formula	space group	functional	computed band gap [eV]	experimental value
TlInSiF6	Fm-3m	r2SCAN+rVV10	4.1	-
tetragonal MnScN₂	I4₁/amd, no. 141	HSE06 hybrid DFT	2.0	-
triclinic Y₈Si	P1̄, no. 2	r2SCAN meta-GGA	0.0	-
trigonal Ca₄Ga₅As	P3̄m1, no. 164	r2SCAN meta-GGA	0.0	-
GaNbTe3	P-3	r2SCAN+rVV10	0.0	-
monoclinic Sb₂F₇	P2₁/m, no. 11	HSE06 hybrid DFT	5.3	-
monoclinic CuMn₄SbTe₃	Cm, no. 8	HSE06 hybrid DFT	1.4	-
orthorhombic Bi₂CuInO₆	Pbca, no. 61	HSE06+D3	1.4	-
orthorhombic Y₃FeO₆	Cmc2₁, no. 36	r2SCAN+U	3.2	-
tetragonal Fr₅InTe₄	P4̄2m, no. 111	HSE06 hybrid DFT	2.0	-
RbLiCl2	P41212	PBE0	7.0	-
orthorhombic Ti₃Mn₄AlH	Pmmm, no. 47	r2SCAN meta-GGA	0.0	-
rhombohedral Cs₃Bi₂CuS₅	R3m, no. 160	r2SCANh	0.9	-
trigonal V₃Mn₂Fe	P3̄m1, no. 164	DFT (PBEsol)	0.0	-
trigonal PbOs₂O₆	P3̄1m, no. 162	HSE06 hybrid DFT	2.2	-
tetragonal Sr₃MnO₅	P4/mmm, no. 123	r2SCAN+U	1.2	-
Ba2ThGeO6	Fm-3m	HSE06 hybrid DFT	6.0	-
tetragonal Cs₂Te (cesium telluride)	I4̄2d, no. 122	HSE06 hybrid DFT	2.1	Cs2Te (Pnma): band gap 3.2 eV (p-type)
orthorhombic Hf₂N₂S	Immm, no. 71	QSGW	4.0	-
triclinic Cs₁₂Pb₁₂B₁₂Se₃₇	P1, no. 1	HSE06 hybrid DFT	2.7	-
L12 Fe₃Pd	-	r2SCAN meta-GGA	0.0	-
cubic K₃Pd₄Tl₄	I4̄3m, no. 217	r2SCAN meta-GGA	0.0	-
hexagonal Na₂HgSn	P6₃/mmc, no. 194	HSE06 with spin-orbit coupling	0.0	-
trigonal HfTaW₂	P3m1, no. 156	r2SCAN meta-GGA	0.0	-